Simulation summary

Cu(111) (clean surface), reaction C2H5S2* → C2H4S + SH* at a full inhibitor layer of 1,2-ethanedithiol (bound by ethanedithiol → C2H5S2* + ½ H2; 6.1 per nm²), lateral cell area: 1.48 nm²
functional: transition-state theory on optB88-vdW//r2SCAN+rVV10
remark: r2SCAN+rVV10 missed its lab check on layers' densities and losses; its electronic state is in doubt; with estimated vibrations
log10 of the net rate per site in s⁻¹ at 150 °C, ignoring competing reactions: -7.8
log10 of the net rate per site in s⁻¹ at 250 °C, ignoring competing reactions: -3.8
log10 of the net rate per site in s⁻¹ at 350 °C, ignoring competing reactions: -1.1
log10 of the net rate per site in s⁻¹ at 450 °C, ignoring competing reactions: 0.9

a-HfO₂ slab with 6.7 surface OH per nm², reaction O-H* + Hf(MeCp)2Me(OMe) → O-Hf(MeCp)2Me* + MeOH (Hf(MeCp)2Me(OMe) = methoxo(methyl)bis(methylcyclopentadienyl)hafnium) at a full inhibitor layer of ethanol (bound by EtOH + OH* → C2H5O* + H2O; 5.9 per nm²), less one molecule per cell,, surface cell area 1.19 nm², p = 10 Pa
functional: transition-state theory on r2SCAN+rVV10
remark: not checked against measurements; a spectator ligand has slipped on or left its metal; one patch of a glass that a learned potential made; with estimated vibrations
log10 of the pre-exponential factor for the reaction from the adsorbed state in s⁻¹ at 250 °C: 10.8
log10 of the forward rate constant from the adsorbed state (s⁻¹) at 250 °C: -16.2

methyl-functionalized amorphous SiO₂ (model of SiOCH) with 2.8 Si-CH₃/nm² and 1.4 OH/nm², reaction O-H* + Ru(tmm)(CO)3 → O-Ru(CO)3(tmm·H)* (Ru(tmm)(CO)3 = tricarbonyl(trimethylenemethane)ruthenium) at a full inhibitor layer of (3-aminopropyl)triethoxysilane (bound by APTES + H* → SiC7H18NO2* + C2H6O; 0.7 per nm²), surface cell area 1.45 nm², p = 10 Pa
functional: transition-state theory on optB88-vdW//r2SCAN+rVV10
remark: not checked against measurements; one patch of a glass that a learned potential made; the slab may have a lower form; with estimated vibrations
Arrhenius activation energy of the reaction from the adsorbed state at 250 °C: 1.50 eV
log10 of the forward rate constant from the adsorbed state (s⁻¹) at 250 °C: -1.3
log10 kr (reverse reaction, kr in s⁻¹) at 250 °C: 3.9
log10 of the forward turnover frequency in s⁻¹ at 250 °C, neglecting the reverse reaction: -7.3

wurtzite CoO(0001) with 5.7 bridging OH per nm² (a model of cobalt's native oxide), reaction Ru(tmm)(CO)3 → C7H5O3Ru* + H* (by C-H scission, and then H2O leaves to the gas; Ru(tmm)(CO)3 = tricarbonyl(trimethylenemethane)ruthenium) at a full inhibitor layer of butylphosphonic acid (bound by BuPO3H2 → PC4H10O3* + H*; 2.8 per nm²), less one molecule per cell,, 1.40 nm² cell
functional: HSE06-D3(BJ)//r2SCAN+rVV10
remark: not checked against measurements; from a constrained structure, not a true saddle; the highest top is that of the by-product's leaving; the true top may be higher
transition-state energy relative to the separated reactants: 0.96 eV
activation energy from the adsorbed state: 1.94 eV
energy of an earlier top, at which the bonds change (relative to the separated reactants): 0.26 eV

amorphous MoO3 with 4.1 OH per nm² (a model of molybdenum's native oxide), reaction O-[C4H12NSi]* + Ru(EtCp)2 → O-Ru(EtCp)* + [C4H12NSi]EtCp (Ru(EtCp)2 = bis(ethylcyclopentadienyl)ruthenium) at a full inhibitor layer of bis(dimethylamino)dimethylsilane (bound by SiMe2(NMe2)2 + H* → SiC4H12N* + C2H7N; 2.0 per nm²), less one molecule per cell,, 1.46 nm² cell
functional: rev-vdW-DF2//r2SCAN+rVV10
remark: not checked against measurements; from a constrained structure, not a true saddle; its electronic state is in doubt; one patch of a glass that a learned potential made; the adsorbed precursor is ionized, so this holds only at about one per cell
activation energy from the adsorbed state: 3.36 eV

Co(0001) (clean surface), reaction Ru(EtCp)(dmpd) → Ru(EtCp)* + dmpd* (Ru(EtCp)(dmpd) = (2,4-dimethylpentadienyl)(ethylcyclopentadienyl)ruthenium), lateral cell area: 0.84 nm²
functional: optB88-vdW//r2SCAN+rVV10
remark: r2SCAN+rVV10 missed its lab check on barriers; crowded by its periodic images
transition-state energy relative to the separated reactants: -0.60 eV

bare c-TaN(100) (distorted), reaction Ru(dmbd)(CO)3 → RuC9H10O3* (in which its C bonds to the surface's N; Ru(dmbd)(CO)3 = tricarbonyl(2,3-dimethylbutadiene)ruthenium), lateral cell area: 1.54 nm²
functional: r2SCAN+rVV10
remark: a structure isn't fully relaxed; the ideal slab's distortion is peculiar to this cell
Bader partial charge on the reacting N atom in the transition-state structure: -1.45 e
Bader partial charge on the reacting C atom in the transition-state structure: 0.37 e

W(110) (clean surface), reaction [C4H9S]* + Zr(NMe2)4 → NMe2* + [C4H9S]Zr(NMe2)3 (Zr(NMe2)4 = tetrakis(dimethylamido)zirconium) at a full inhibitor layer of butanethiol (bound by BuSH → C4H9S* + ½ H2; 6.1 per nm²), surface cell area 1.48 nm², p = 10 Pa
functional: transition-state theory on optB88-vdW//r2SCAN+rVV10
remark: not checked against measurements; an inhibitor lifts off the surface, over an unknown barrier; from a constrained structure, not a true saddle; the final products' energy is unknown; with estimated vibrations
log10 of the net rate per site in s⁻¹ at 150 °C, ignoring competing reactions: -91.7
log10 of the net rate per site in s⁻¹ at 250 °C, ignoring competing reactions: -75.5
log10 of the net rate per site in s⁻¹ at 350 °C, ignoring competing reactions: -64.5

Ru(0001) (clean surface), reaction [C4H11O3Si]H* + HfCl4 → [C4H11O3Si]HfCl3* + HCl at a full inhibitor layer of butyltrihydroxysilane (bound by Si(nBu)(OH)3 → SiC4H11O3* + ½ H2; 5.1 per nm²), surface cell area 1.57 nm², p = 10 Pa
functional: transition-state theory on r2SCAN+rVV10
remark: not checked against measurements; with estimated vibrations
log10 of the pre-exponential factor for the reaction from the adsorbed state in s⁻¹ at 250 °C: 12.0
log10 of the forward rate constant from the adsorbed state (s⁻¹) at 250 °C: 0.1

clean TiN(100), reaction Ru(tmm)(CO)3 → Ru(tmm)(CO)2* + CO* (Ru(tmm)(CO)3 = tricarbonyl(trimethylenemethane)ruthenium) at a full inhibitor layer of diethyl disulfide (bound by Et2S2 → 2 C2H5S*; 2.8 per nm²), surface cell area 1.78 nm², p = 10 Pa
functional: transition-state theory on r2SCAN+rVV10
remark: not checked against measurements; its electronic state is in doubt; the product can fall back, so it assumes a further step that takes 1 s; with estimated vibrations
log10 of the net rate per site in s⁻¹ at 150 °C, ignoring competing reactions: -25.9
log10 of the net rate per site in s⁻¹ at 250 °C, ignoring competing reactions: -21.5
log10 of the net rate per site in s⁻¹ at 350 °C, ignoring competing reactions: -19.6

a-InGaZnO₄ slab with 6.9 surface OH per nm², tetrakis(ethylmethylamido)hafnium adsorbed, lateral cell area: 2.33 nm²
functional: transition-state theory on rev-vdW-DF2//r2SCAN+rVV10
remark: not checked against measurements; includes a rearrangement of the surface; one patch of a glass that a learned potential made; the adsorbed molecule has a nearly broken bond; the slab has a lower form
activation energy of non-dissociative desorption at 250 °C (Arrhenius): 2.12 eV
base-10 logarithm of the rate constant for desorption of the intact molecule in s⁻¹ at 150 °C: -3.0
base-10 logarithm of the rate constant for desorption of the intact molecule in s⁻¹ at 250 °C: 1.9
base-10 logarithm of the rate constant for desorption of the intact molecule in s⁻¹ at 350 °C: 5.2
base-10 logarithm of the rate constant for desorption of the intact molecule in s⁻¹ at 450 °C: 7.5

a-Al₂O₃ (F coverage: 7.2 nm⁻²), reaction [C6H6N]H* + Ru(EtCp)2 → [C6H6N]Ru(EtCp)* + EtCpH (Ru(EtCp)2 = bis(ethylcyclopentadienyl)ruthenium) at a full inhibitor layer of aniline (bound by aniline → aniline*; 0.9 per nm²), surface cell area 1.11 nm², p = 10 Pa
functional: transition-state theory on ωB97M-V//r2SCAN+rVV10
remark: not checked against measurements; an unconfirmed saddle; one patch of a glass that a learned potential made; the slab has a lower form; with estimated vibrations
Arrhenius activation energy of the reaction from the adsorbed state at 250 °C: 2.30 eV
log10 of the forward rate constant from the adsorbed state (s⁻¹) at 250 °C: -8.6
log10 kr (reverse reaction, kr in s⁻¹) at 250 °C: 7.4
log10 of the reactive sticking coefficient at 250 °C: -18.5

H/Si(100)-(2×1) at one H per dimer atom, reaction NiCp2 → NiC10H10* (in which the surface's Si-Si bond parts; NiCp2 = bis(cyclopentadienyl)nickel), lateral cell area: 1.18 nm²
functional: r2SCAN+rVV10
length of the new C-Si bond in the product (shorter of two): 1.92 Å
length of the new C-Si bond in the product (longer of two): 1.92 Å

disordered RuO₂/Ru(0001) with 3.8 OH nm⁻², a stand-in for ruthenium's native oxide, reaction O-H* + Hf(NMe2)4 → O-Hf(NMe2)3* + HNMe2 (Hf(NMe2)4 = tetrakis(dimethylamido)hafnium) at a full inhibitor layer of bis(dimethylamino)dimethylsilane (bound by SiMe2(NMe2)2 + H* → SiC4H12N* + C2H7N; 1.9 per nm²), surface cell area 1.57 nm², p = 10 Pa
functional: transition-state theory on r2SCAN+rVV10
remark: not checked against measurements; from a constrained structure, not a true saddle; one patch of a glass that a learned potential made; the top may be a constrained point on the way into the layer; with estimated vibrations
Arrhenius activation energy of the reaction from the adsorbed state at 250 °C: 0.76 eV
log10 of the pre-exponential factor for the reaction from the adsorbed state in s⁻¹ at 250 °C: 13.1
log10 of the forward rate constant from the adsorbed state (s⁻¹) at 250 °C: 5.8
log10 kr (reverse reaction, kr in s⁻¹) at 250 °C: 3.0
log10 of the reactive sticking coefficient at 250 °C: -6.5

hydroxylated wurtzite ZnO(0001) (5.6 bridging OH/nm²), reaction O-H* + Ru(EtCp)2 → O-Ru(EtCp)* + EtCpH (Ru(EtCp)2 = bis(ethylcyclopentadienyl)ruthenium), surface cell area 1.08 nm², p = 10 Pa
functional: transition-state theory on HSE06-D3(BJ)//r2SCAN+rVV10
remark: not checked against measurements; the polar slab has an unscreened field
Arrhenius activation energy for desorption of the gaseous product at 250 °C: 0.92 eV
base-10 logarithm of the product desorption rate constant in s⁻¹ at 250 °C: 9.8

β-Si3N4(0001) with 6.0 OH and 6.0 NH per nm², carrying the product of O-H* + MoCp2H2 → O-MoH(C5H5)2* + H2, reaction MoH(C5H5)2* + H2 → MoH2(C5H5)2* + H* (with that H on an atom that held the fragment, and then MoC10H12 leaves to the gas), surface cell area 1.50 nm², p = 10 Pa
functional: transition-state theory on r2SCAN+rVV10
remark: not checked against measurements; an upper limit; the slab has a lower form
log10 of the net rate per site in s⁻¹ at 150 °C, ignoring competing reactions: -13.8
log10 of the net rate per site in s⁻¹ at 250 °C, ignoring competing reactions: -10.6
log10 of the net rate per site in s⁻¹ at 350 °C, ignoring competing reactions: -8.4
log10 of the net rate per site in s⁻¹ at 450 °C, ignoring competing reactions: -6.8